Simulation summary

formula, space group, method, formation energy [eV/atom], expt.
ZrBrCl, P21/m, r2SCAN+rVV10, -1.74, -
Rb2HfOF4, C2/m, r2SCAN+rVV10, -3.59, -
LiNdTiO4, "P4/nmm, #129", HSE06, -3.15, -
MnCoRhSb, F-43m, r2SCAN, -0.33, -
LiBO2, "R-3m, #166", PBE0, -1.71, "LiBO2 (P21/c): formation enthalpy = -246.7 kcal/mol, or -2.674 eV/atom (298 K)"
RbLuHfO4, "P21/m, #11", HSE06, -3.16, -
Ba2NH, R-3m, r2SCANh, -0.66, -
LiAlH4, "Pnc2, #30", r2SCAN, -0.22, LiAlH4 (P21/c): formation enthalpy = -116.3 kJ/mol (298.15 K)
orthorhombic NaClO4, -, PBE0, -0.56, "formation enthalpy = -383.3 kJ/mol, or -0.6621 eV/atom (298 K)"
HfNbN2, "R-3m, #166", r2SCAN, -1.53, -
HgHfF6, "P-31c, #163", HSE06, -3.03, -
ZrSiO, P4/nmm, r2SCAN, -1.94, -